DFT results

With GGA-PBEsol, we obtain for rhombohedral PbB2SnO6 [R-3, No. 148] (uniaxially strained by +1% along [0001]) an E_strained − E_unstrained of 0.275 meV per atom and a stress along the uniaxial loading direction (positive for tension) of 0.732 GPa. Calculations on thortveitite-type Sc2Ge2O7 [C2/m, No. 12] (biaxially strained by +1.5% in the (100) plane) with MACE-MPA-0+D3(BJ) (machine-learned potential) yield an E_strained − E_unstrained of 3.425 meV per atom and an average in-plane normal stress (+ tensile, − compressive) of 2.871 GPa. With r²SCAN, we obtain for kesterite Cu2ZnGeS4 [I-4] (+3% biaxial strain in the (100) plane, other dimensions held) an E_strained − E_unstrained of 17.65 meV per atom and an average in-plane normal stress (+ tensile, − compressive) of 4.744 GPa. With CHGNet 0.3.0+D3(BJ) (machine-learned potential), we obtain for rhombohedral ordered Sc0.6Al0.4N [R-3m, No. 166] (biaxially strained by +1% in the (0001) plane) an E_strained − E_unstrained of 2.049 meV per atom and an average in-plane normal stress (+ tensile, − compressive) of 3.352 GPa. With vdW-DF-cx, we obtain for rhombohedral LaAlO3 (biaxially strained by -3% in the (0001) plane) an E_strained − E_unstrained of 28.97 meV per atom and an average in-plane normal stress (+ tensile, − compressive) of -14.54 GPa. Calculations on MnFe2Si [Fm-3m] (-0.75% uniaxial strain along [001]) with HSE (remark: doubtful) yield an E_strained − E_unstrained of -100.6 meV per atom and a stress along the uniaxial loading direction (positive for tension) of 9.425 GPa. Calculations on tetragonal ordered Ge0.125Si0.875 [P-4m2, No. 115] (-4.5% axial strain along [001] at fixed cross-section) with Tersoff (force field) yield an E_strained − E_unstrained of 18.85 meV per atom and a stress along the uniaxial loading direction (positive for tension) of -6.720 GPa. With GGA-PBEsol, we obtain for tetragonal barium hafnium oxide (Ba4Hf3O10) [I4/mmm, No. 139] (sheared by +0.75% between the [100] and [001] axes) an E_strained − E_unstrained of 0.165 meV per atom and a shear stress component of 0.465 GPa. Calculations on tetragonal ordered Hf0.25Zr0.5Ti0.25O2 [P-42m, No. 111] (+1% biaxial strain in (100), no Poisson relaxation) with PET-OMat-S (machine-learned potential) yield an E_strained − E_unstrained of 3.369 meV per atom and an average in-plane normal stress (+ tensile, − compressive) of 4.761 GPa. Calculations on B4P3Sb [Amm2] (+0.75% uniaxial strain along [100]) with PET-OMat-S (machine-learned potential) yield an E_strained − E_unstrained of 0.618 meV per atom and a stress along the uniaxial loading direction (positive for tension) of 1.968 GPa. With mBEEF, we obtain for orthorhombic ordered Sc0.25Ga0.5Al0.25N [Cmmm, No. 65] (+3% biaxial strain in (010), no Poisson relaxation) an E_strained − E_unstrained of 27.10 meV per atom and an average in-plane normal stress (+ tensile, − compressive) of 11.87 GPa. Calculations on Ga2NP [R3m] (+3% biaxial strain in the (0001) plane) with GGA-PBEsol yield an E_strained − E_unstrained of 18.70 meV per atom and an average in-plane normal stress (+ tensile, − compressive) of 6.070 GPa. Calculations on rock-salt PbTe (+3.6% axial strain along [111] at fixed cross-section) with SG4 yield an E_strained − E_unstrained of 8.255 meV per atom and a stress along the uniaxial loading direction (positive for tension) of 2.196 GPa. Calculations on Ga2AlN3 [I-4m2] (-0.8% uniaxial strain along [110]) with PET-OMAD-S (machine-learned potential) yield an E_strained − E_unstrained of 0.348 meV per atom and a stress along the uniaxial loading direction (positive for tension) of -1.286 GPa. Calculations on NaSrAlH6 [F-43m] (+3% shear strain between [001] and [110]) with OFR2 yield an E_strained − E_unstrained of 0.833 meV per atom and a shear stress component of 0.829 GPa. With PET-OMat-S (machine-learned potential), we obtain for kesterite-type Cu2ZnSnS4 (+2.4% biaxial strain in (001), no Poisson relaxation) an E_strained − E_unstrained of 10.05 meV per atom and an average in-plane normal stress (+ tensile, − compressive) of 3.127 GPa. With MACE-MPA-0 (machine-learned potential), we obtain for orthorhombic ordered CsSnCl2.5I0.5 [Amm2, No. 38] (biaxially strained by +1% in the (001) plane) an E_strained − E_unstrained of 1.006 meV per atom and an average in-plane normal stress (+ tensile, − compressive) of 0.404 GPa. Calculations on rhombohedral ordered Zn0.5Mg0.5Se0.25Te0.75 [R3m, No. 160] (uniaxially strained by -2% along [11-20]) with AM05 yield an E_strained − E_unstrained of 2.298 meV per atom and a stress along the uniaxial loading direction (positive for tension) of -1.146 GPa. Calculations on CuAlCOCl4 [P-1] (-0.5% uniaxial strain along [100]) with r2SCAN+D3(BJ) yield an E_strained − E_unstrained of 0.000 meV per atom and a stress along the uniaxial loading direction (positive for tension) of -0.088 GPa. Calculations on Cs2BaCaZnSe4 [Cm] (+1% biaxial strain in the (010) plane) with GGA-PBEsol yield an E_strained − E_unstrained of 0.626 meV per atom and an average in-plane normal stress (+ tensile, − compressive) of 0.281 GPa. With SevenNet-0+D3(BJ) (machine-learned potential), we obtain for ZnTe [P6422] (+2.4% biaxial strain in the (11-20) plane) an E_strained − E_unstrained of 6.259 meV per atom and an average in-plane normal stress (+ tensile, − compressive) of 1.658 GPa. With r²SCAN, we obtain for trigonal YAgSeS [P3m1, No. 156] (+1% biaxial strain in (0001), no Poisson relaxation) an E_strained − E_unstrained of 2.166 meV per atom and an average in-plane normal stress (+ tensile, − compressive) of 1.372 GPa. With r2SCAN+D3(BJ), we obtain for 2H-WSe2 (sheared by +2.4% between the [11-20] and [1-100] axes) an E_strained − E_unstrained of 2.988 meV per atom and a shear stress component of 1.942 GPa. With GFN1-xTB (tight binding), we obtain for monoclinic ordered Ge0.625Si0.375 [Pm, No. 6] (biaxially strained by +1.2% in the (001) plane) an E_strained − E_unstrained of 2.990 meV per atom and an average in-plane normal stress (+ tensile, − compressive) of 1.677 GPa. With MACE-MPA-0 (machine-learned potential), we obtain for tetragonal intermetallic Y3Au2Ga [P4/mmm, No. 123] (uniaxially strained by -0.75% along [100]) an E_strained − E_unstrained of 0.334 meV per atom and a stress along the uniaxial loading direction (positive for tension) of -0.613 GPa. With PET-OMat-S (machine-learned potential), we obtain for rhombohedral In3Al2N4As [R3m, No. 160] (biaxially strained by -2% in the (10-10) plane) an E_strained − E_unstrained of 7.608 meV per atom and an average in-plane normal stress (+ tensile, − compressive) of -3.860 GPa. With GAM, we obtain for tetragonal Cu2CaGeTe4 [I-42m, No. 121] (biaxially strained by -0.8% in the (100) plane) an E_strained − E_unstrained of 0.564 meV per atom and an average in-plane normal stress (+ tensile, − compressive) of -0.277 GPa. With SevenNet-l3i5 (machine-learned potential), we obtain for orthorhombic ordered Sn0.5Si0.5O2 [Cmmm, No. 65] (-4.5% biaxial strain in (001), no Poisson relaxation) an E_strained − E_unstrained of 59.28 meV per atom and an average in-plane normal stress (+ tensile, − compressive) of -20.92 GPa. Calculations on cubic perovskite BaMoO3 (uniaxially strained by -2% along [111]) with PET-OMAD-S (machine-learned potential) yield an E_strained − E_unstrained of 3.358 meV per atom and a stress along the uniaxial loading direction (positive for tension) of -4.172 GPa. With GGA-PBEsol, we obtain for rhombohedral ordered Mg0.4Cd0.4Zn0.2Te [R3m, No. 160] (sheared by +1.12% between the [0001] and [1-100] axes) an E_strained − E_unstrained of 0.150 meV per atom and a shear stress component of 0.131 GPa. With PET-OMAD-S (machine-learned potential), we obtain for rhombohedral lutetium aluminum gallium nitride (Lu2Al2GaN5) [R-3m, No. 166] (uniaxially strained by -2.4% along [1-100]) an E_strained − E_unstrained of 7.898 meV per atom and a stress along the uniaxial loading direction (positive for tension) of -10.18 GPa. Calculations on InGa3P3Sb [R3m] (-0.5% biaxial strain in the (0001) plane) with r2SCAN+SOC yield an E_strained − E_unstrained of 0.581 meV per atom and an average in-plane normal stress (+ tensile, − compressive) of -0.793 GPa.